Formula; Symmetry; System; Theory; Remark; Result
fluorinated monoclinic ZrO2(-111), with 18.0 F per nm²; -; "reaction ZrCl2* + F* + HCl(g) → ZrCl3* + HF(g) at a top Zr atom (originally bonded to 6 F; already out on the surface, 6.4 Å from its lattice site), in a rebuilt form of the surface, 1.33 nm² cell"; RPBE//r²SCAN+rVV10; "not checked against measurements; the surface has many rebuilt forms, and lower ones may exist; the surface is metastable, as it has a lower form"; reaction energy ΔE for taking up the ligand 0.37 eV
indium zinc oxide (amorphous, 1 In per 1 Zn); -; "O atom (neighbours Zn at 1.97 Å (which has 4 O), In at 2.09 Å (4 O), In at 2.16 Å (6 O), Zn at 2.23 Å (4 O); 2.84 Å from the defect) at an O vacancy (charge 0; the missing O was bonded to 3 In; nearest metals In at 2.0 Å, In at 2.3 Å, In at 2.6 Å, Zn at 3.2 Å and Zn at 3.3 Å), 1 eV broadening applied, energy calibrant: measured ZnO peak"; r²SCAN with a full core hole; "not checked against measurements; a learned potential made the glass; it may ionize in a larger cell"; "absolute height of the 1st of 4 peaks in the oxygen K-edge absorption spectrum 1.03 Mb; σ_peak (O K-edge, 2nd of 4 peaks) 0.58 Mb; O K-edge NEXAFS cross section at the 3rd of 4 maxima 0.48 Mb; O K-edge XAS peak cross-section (peak 4 of 4) 0.40 Mb"
HCN* → CH* + N* on Si-terminated NbSi₂(101̄2) with 3.9 Si/nm² preadsorbed; -; simulation cell of 1.53 nm² in the surface plane; harmonic transition-state theory on r²SCAN+rVV10//rev-vdW-DF2; "the same calculation in rev-vdW-DF2 missed its lab check on clean surfaces' barriers; the surface itself rearranges; an adsorbed state may be short-lived; the search may have missed a lower arrangement of the layer"; log10 of the site-normalized backward rate constant in s⁻¹ at unit coverages, 300 °C -4.4
InAl₃As₄; P4̄3m, #215; Mo(Al), ordered alloy; DD-RSH-CAM; less sure for a partly filled d or f shell; E(+/0) - E_VBM 0.89 eV
indium zinc oxide (amorphous, 5 In per 1 Zn); -; "H atom (of a hydroxyl; nearest O at 0.987 and 1.87 Å; its O has In at 2.17 Å (which has 6 O), In at 2.25 Å (6 O), In at 2.25 Å (5 O)) at interstitial H (charge +1; as a hydroxyl; nearest metals In at 2.6 Å, In at 2.7 Å, In at 2.7 Å, In at 2.8 Å and In at 2.8 Å)"; LAK on r²SCAN geometries; "such values missed their lab check, which had only other elements; a learned potential made the glass"; "C_Q(²H) 0.227 MHz; quadrupolar asymmetry parameter η_Q 0.03"
MIM structure with a monoclinic HfO₂(010) dielectric and TiN(001) electrodes; -; "interstitial F (2.3 Å into the electrode from the electrode's outer plane; nearest its centre are F at 0.0 Å, Ti at 2.2 Å and Ti at 2.2 Å) in a stack"; PBEsol on r²SCAN geometries; "atoms' shifts narrowly missed their lab check; one small model of the interface; the stack has a lower, rebuilt form; includes a wider rearrangement of the stack; atoms move off their sites"; "initial-state ΔBE(Ti 2p) due to the defect (avg. of 2 atoms, 2.2 Å from defect center) -0.14 eV; initial-state ΔBE(Ti 2p) due to the defect (avg. of 2 atoms, 2.3 Å from defect center) -0.05 eV; defect-induced initial-state ΔE_B(Ti 2p) for one atom at a distance of 2.4 Å from the defect center -0.25 eV; defect-induced initial-state ΔE_B(N 1s) for one atom at a distance of 2.4 Å from the defect center 0.69 eV; defect-induced N 1s core-level binding energy shift (initial-state approximation, single atom at 2.8 Å from the defect centre, lower-valued of 2 groups there) -0.04 eV; mean initial-state N 1s core-level shift (CLS) in binding energy due to the defect for 2 atoms at 2.8 Å from its centre (higher in value of 2 inequivalent sets there) 0.07 eV"
interstitial O in amorphous In-Ga oxide (In:Ga = 1:5); -; at a site where it rests at charge 0 as a peroxide ion, with O bonded to Ga at 1.97 Å, Ga at 2.01 Å, and O bonded to Ga at 1.92 Å, Ga at 2.02 Å; DD-PBE0; "a learned potential made the glass; not checked against measurements, and a related check on crystals missed; a single hole may be bound too weakly; one site in one model; includes a lasting rearrangement of the glass; a lower form of another sort isn't counted"; effective electron correlation energy (U) -1.90 eV
the reaction MoCl5* → MoCl4* + Cl* on Si-terminated Mo3Si(110) precovered with 17.7 Mo per nm²; -; 1.35 nm² cell; r²SCAN+rVV10//rev-vdW-DF2; "the same calculation in rev-vdW-DF2 missed its lab check on clean surfaces' barriers; a reactant or product has no intact minimum; further bonds break past the saddle"; E_TS relative to the gas-phase reactant -8.67 eV